DFT results

Compound  Symmetry  System  Method  Remark  Result
B4 zinc(II) oxide  -  aluminum-silver pair (Al<sub>Zn</sub>–Ag<sub>Zn</sub>), ground-state configuration in each charge state  HSE06  it may have changed its form; not checked against measurements  ε(+1/0) − E<sub>VBM</sub> at -2% biaxial (001) strain 0.770 eV
monoclinic ZrO2  P21/c  La on Zr's site next to Ta on Zr's site, in its lowest form at each charge  HSE06  the supercell may bias an open shell's anisotropy; it may have changed its form; not checked against measurements  ε(0/-1) − E<sub>VBM</sub> at -2% biaxial (001) strain 4.949 eV